DFT results

formula	space group	case	method	remark	result	lab value
Cu₂ZnSnS₃Se	P1, No. 1	+2.4% [010] uniaxial strain	DFT-r2SCAN	-	volume per atom 21 Å^3/atom	-
ordered NbSe₀.₅Te₁.₅	-	isolated sheet, -0.8% uniaxial strain along the shortest lattice vector	DFT-PBEsol	-	WF 5.1 eV	-
BiSbSe₃	C2/m, No. 12	-	PET-OMat-S+D3(BJ) (machine-learned potential)	-	K0 38 GPa	-
Co₂NiAg₂CuAl₆	Pmm2, No. 25	-	DFT (LDA)	doubtful: it includes the strain energy of another functional's geometry	E_f -0.3 eV per atom	-
ordered AlP₀.₅As₀.₅	P4̄m2, No. 115	-	DFT-PBE	-	modulus of rigidity (Hill average) 43.42 GPa; Young's modulus (Voigt–Reuss–Hill average) 109.2 GPa; second-order elastic constant C11 141.4 GPa; second-order elastic constant C12 28.80 GPa; second-order elastic constant C13 54.83 GPa	-
HgSnSTe	P4/mmm, No. 123	-	MACE-MPA-0 (machine-learned potential)	without LO-TO splitting	maximum zone-center phonon frequency (no LO-TO splitting) 109 cm⁻¹	-
Sn₂P (tin phosphide)	I4₁/amd, No. 141	-	DFT-PBEsol	-	E_f 0.0 eV per atom	-
MoRu2Ni	P-6m2	-	PET-OMat-S (machine-learned potential)	-	modulus of rigidity (Hill average) 103.9 GPa; Young's modulus (Voigt–Reuss–Hill average) 272.9 GPa; second-order elastic constant C11 379.6 GPa; second-order elastic constant C12 176.3 GPa; second-order elastic constant C13 164.4 GPa; second-order elastic constant C33 427.2 GPa	-
GeS	P63/mmc	-	optB88-vdW	-	N(E) within ~0.4 eV of EF 0.103 states/eV per atom	-
vanadium monoxide	I4/mmm, No. 139	P = 4 GPa	PBE+U	-	max. atomic spin moment ms 2.500 Bohr magnetons	-
HfSnTi2O8	P2	-	MACE-MPA-0 (machine-learned potential)	-	minimum optical phonon frequency ω_min at the Γ point (imaginary modes negative) 109.2 cm⁻¹	-
ordered GaP₀.₄As₀.₆	I4̄m2, No. 119	-2.4% (001) biaxial strain	DFT-PBE	-	electron effective mass 0.31 m₀	-
Ta₂TiC₃ (tantalum titanium carbide)	C2/m, No. 12	-	DFT-PBE	-	N(E) within ~0.4 eV of EF 0.300 states/eV per atom	-
ilmenite TiFeO3	R-3	-	DFT-PBE	doubtful: it includes the strain energy of another functional's geometry	E_f -2.2 eV per atom	formation enthalpy -1237.6 kJ/mol (trigonal, 298 K)
ordered Sn₀.₂₅Si₀.₇₅C	P4̄3m, No. 215	-	DFT (LDA)	-	E_f 0.1 eV per atom	-
intermetallic AuPdIn	P6₃/mmc, No. 194	using the AuCuIn cell parameters	DFT-PBEsol	-	average nearest-neighbor distance 2.673 Å; mean distance between the palladium site and the 11 closest atoms 2.838 Å	-
ordered W₀.₅Mo₀.₅S₁.₂₅Se₀.₇₅	Pm, No. 6	-	PBE+D3(BJ)	-	directionally averaged hole effective mass (harmonic mean) 0.797 m₀	-
ordered KBeAs₀.₅Sb₀.₅	P6̄m2, No. 187	-	DFT-PBEsol	without LO-TO splitting	maximum zone-center phonon frequency (no LO-TO splitting) 586 cm⁻¹	-
Sc₂In₃GaN₆ (scandium indium gallium nitride)	Cm, No. 8	-	DFT (LDA)	-	electron effective mass 0.21 m₀	-
intermetallic TiNbAl₆	Cmmm, No. 65	-	optB88-vdW	-	volume per atom 16 Å^3/atom	-
PbCd₅S₂Se₄	Cm, No. 8	[010] axis strained by +1.5%, remaining dimensions unchanged	DFT-PBEsol	doubtful	directionally averaged hole effective mass (harmonic mean) 0.911 m₀	-
ordered Hf₀.₅Zr₀.₅SnSe₄	C2, No. 5	-	DFT-r2SCAN	-	electron effective mass 0.61 m₀	-
CuZn₂GaS₄ (copper zinc gallium sulfide)	I4̄2m, No. 121	+0.75% [001] uniaxial strain	SCAN	-	computed band gap Eg 1.8 eV	-
tin(II) telluride	R3̄m, No. 166	using the GeTe cell parameters	DFT-PBE	doubtful	N(E) within ~0.2 eV of EF 0.098 states/eV per atom	-
K3PS4	I-42m	-	PET-MAD-S 1.6+D3(BJ) (machine-learned potential)	without LO-TO splitting	maximum zone-center phonon frequency (no LO-TO splitting) 536 cm⁻¹	-
ordered HgAl₁.₅In₀.₅Se₄	C2, No. 5	-	DFT-PBE	doubtful: it includes the strain energy of another functional's geometry	E_f -0.6 eV per atom	-
ordered WGe₀.₅Si₁.₅	P2/m, No. 10	-	DFT-PBEsol	-	volume per atom 14 Å^3/atom	-
MoOS	F4̄3m, No. 216	shear strain of +3.6% between the [001] and [110] directions	DFT-PBE	-	average nearest-neighbor distance 2.354 Å; minimum first-shell distance around Mo 2.335 Å; first-shell Mo bond distance (max.) 2.462 Å	-
CSi5N8	F-43m	-	PET-OMAD-S (machine-learned potential)	-	minimum optical phonon frequency ω_min at the Γ point (imaginary modes negative) 262.4 cm⁻¹	-
Rb₂PtS₂ (rubidium platinum sulfide)	Immm, No. 71	+3% biaxial strain in (001), no Poisson relaxation	DFT-PBE	-	computed band gap Eg 1.1 eV	-
intermetallic Ni₃Ag₃Sn₂	Pm, No. 6	-	MACE-MPA-0 (machine-learned potential)	-	E_f 0.0 eV per atom	-
CaCl2	Fm-3m	+3% biaxial strain in the (001) plane	HSE06+D3(BJ)	-	computed minimum direct band gap 6.115 eV	unstrained CaCl2 (Pnnm): band gap 10.5 eV (single crystal, XPS and quantum yield)